Simulation summary

Formula	Space group	Functional	Remark	Enthalpy of mixing ΔH_mix from the Cm end members SrMg2Ti2O7 and BaMg2Ti2O7 [meV/atom]
Ba1 Mg4 O14 Sr1 Ti4	Cm	r²SCANh	doubtful: it includes the strain energy of another functional's geometry	1.131